| compound | space group | case | method | remark | conduction-band effective mass [m0] |
|---|---|---|---|---|---|
| alpha-cuprous aluminum tetrachloride | - | +4.5% shear, axes [001] and [110] | PBEsol | - | 0.40 |
| ordered Ge0.7Si0.3 | #160 | - | PBE | doubtful | 0.13 |